h-BN [P63/mmc], C on B's site next to interstitial H, at the measured lattice, charge +1, spin 1/2, about C3v symmetry | r2SCAN on HSE06 geometries (remark: this charge is never the stable one) | N↑ − N↓ summed over all B atoms 0.01 electrons | N↑ − N↓ summed over all C atoms 0.04 electrons | N↑ − N↓ summed over all H atoms 0.16 electrons | N↑ − N↓ summed over all N atoms 0.78 electrons